First-principles data

According to r²SCAN on HSE06 geometries, a N–F defect pair (N_O–F_i) in quartz (silicon(IV) oxide) (No. 154) (charge +1, spin 1/2, about C1 symmetry, nucleus: Si with 3 O at 1.58 to 1.59 Å and 1 N at 1.85 Å, 1.85 Å from the atom with the most spin) has a Voronoi spin population of the atom of -0.007 electrons.

According to PBEsol on HSE06 geometries, Al in an interstitial position in diamond cubic elemental silicon (No. 227) (charge +2, spin 1/2, about Td symmetry, nucleus: Si with 4 Si at 2.35 to 2.36 Å, 4.73 Å from the atom with the most spin, mean of 4 alike) (remark: another electronic state than HSE06's; not a gapped ground state in this method) has a Voronoi spin population of the atom of 0.004 electrons.

According to DD-PBE0 on HSE06 geometries, a Cl-for-C substitution in 4H-carborundum (4H polytype, charge +2, spin 1/2, on the hexagonal site of C, about Cs symmetry, nucleus: Si with 4 C at 1.88 to 1.90 Å and 1 Si at 2.62 Å, 2.62 Å from the atom with the most spin, mean of 2 alike) has a Voronoi spin population of the atom of 0.049 electrons.

According to r²SCAN on HSE06 geometries, H in an interstitial position in hafnium(IV) oxide (No. 29) (charge 0, spin 1/2, about C1 symmetry, nucleus: O with 4 Hf at 2.11 to 2.27 Å, 2.62 Å from the atom with the most spin) (remark: this charge is never the stable one; the electron may be partly the host's own) has a Voronoi spin population of the atom of 0.071 electrons.